Computed values

amorphous SiO2 with 4.1 OH per nm², C atom (in C8H20HfO4; bonded to 2 H, O and C; C-O 1.45 Å, C-C 1.51 Å) of reacted Hf(OEt)4 (split into C6H15HfO3 (on O) and C2H5O (on Si)), coverage 0.34 per nm² | r2SCAN on r2SCAN+rVV10 geometries (remark: one small patch, and a learned potential made the glass; the surface is metastable, as it has a lower form; other products may be lower) | C Bader charge (ground state): 0.47 e | q_Bader(C) with the core hole (hole charge included): -0.57 e | increase in the adsorbate's Bader electron population with the core hole (an overestimate of the charge transfer): 0.10
clean Mo(110), C atom (in C2H6N; bonded to 3 H and N; one of 2 alike) of reacted Ta(NMe2)5 (split into C8H24N4Ta (on Mo) and C2H6N (on Mo)), adsorbate coverage of 0.89 per nm² | r2SCAN on r2SCAN+rVV10 geometries (remark: other products may be lower) | C Bader charge (ground state): 0.35 e | q_Bader(C) with the core hole (hole charge included): -0.77 e | increase in the adsorbate's Bader electron population with the core hole (an overestimate of the charge transfer): 0.65 | range (max − min) of C 1s shifts over like atoms in the initial-state approximation: 0.06 eV